InP (indium phosphide), diffusion of interstitial chlorine, path: the lowest for long-range travel, charge +1 by GGA-PBEsol (remark: the same calculation in r2SCAN missed its lab check) -> ΔV_m (> 0 if the migration barrier rises under compression) 3.3 Å³, strain derivative of the migration barrier for biaxial strain in the (001) plane (tensile positive), minimum over orientations -32 meV/%, highest slope of migration energy vs. tensile biaxial strain in the (001) plane among hop orientations 28 meV/%, minimum strain derivative of the migration barrier over orientations, uniaxial stress along [110] (tensile strain positive) -16 meV/%, max. dE_m/dε over orientations (uniaxial stress ∥ [110], tensile ε > 0) 34 meV/%
Cl at the coincidence interface of Ru(0001) with Al-terminated α-Al2O3(0001), one solute atom per 0.76 nm², matched at 3:1 surface cells, rotated by 30°, Al2O3 strained by -1.6% and -1.6% by RPBE (remark: not checked against measurements; an idealized interface, with no sites tried inside the Al2O3; the cell's two interfaces act on each other across the thin layer; a lower structure may exist) -> solute segregation energy to the lowest-energy site from a substitutional site in bulk Ru (negative if bound) -1.71 eV
seventh transition state in the aqueous cleavage of the Si-N bond of Si(NH2)3-N(SiH3)2 (a cluster model of silicon nitride) by water (helped by HF), 3 further explicit waters, etchant at 1 mol/L, associative path; at this point: Si-N breaks by ωB97M-V/SMD//B3LYP-D4 -> WBI(Si–N_leaving) 0.18, IAO atomic charge at the Si centre 1.75 e, IAO charge on the leaving N -1.14 e
gaseous MoF4(NCO), name: tetrafluoro(isocyanato)molybdenum by ωB97M-V//ωB97X-D3(BJ) (remark: not checked against measurements) -> electron affinity (adiabatic) 3.68 eV
RhCl(CO)2(ads) on Rh(211) by optB88-vdW//rev-vdW-DF2 (remark: the same calculation in rev-vdW-DF2 missed its lab check; some starts fell apart, so it may be short-lived) -> binding energy to the surface (negative if bound) -4.29 eV, reaction energy of formation from solid rhodium and the gases CH4, H2O, HCl and H2 0.50 eV
NH on Co/Si-terminated CoSi2(110) by RPBE//rev-vdW-DF2 (remark: the same calculation in rev-vdW-DF2 missed its lab check) -> ΔE_form (ref. NH3(g) and H2(g)) -0.26 eV
first intermediate in the aqueous cleavage of the Ge-Si bond of Ge(SiH3)(OH)2-SiH3 (a cluster model of SiGe) by F⁻, 2 further explicit waters, etchant at 1 mol/L, associative path; at this point: adduct by ωB97M-V/SMD//B3LYP-D4 -> WBI(Ge–Si_leaving) 0.94, IAO atomic charge at the Ge centre 0.88 e, IAO charge on the leaving Si 0.41 e, Wiberg bond order of the new Ge–F bond 0.20
Mo(110), with half a layer of O in threefold hollows (2×1), surface Mo atom (bonded to O and 10 Mo, and to O of the adsorbate; 1.1 Å below the adsorbate-free surface's top heavy atom) beside intact adsorbed BuOH, coverage 0.89 per nm² by RPBE ΔSCF on r2SCAN+rVV10 geometries (remark: its lab check passed, but had no case like this) -> Mo 3d5/2 core-level binding energy relative to E_F (calibrated against one experimental peak) 228.14 eV, Mo 3d5/2 CLS relative to the substrate component 0.25 eV